{"formula": "α-cristobalite SiO₂ (101) with silanol number αOH = 4.9 nm⁻² (single silanols)", "case": "intact adsorbed NH3, coverage = 0.61/nm2", "xc": "r2SCAN on r2SCAN+rVV10 geometries", "vacuum level with the adsorbate relative to that of the adsorbate-free surface [eV]": -0.37}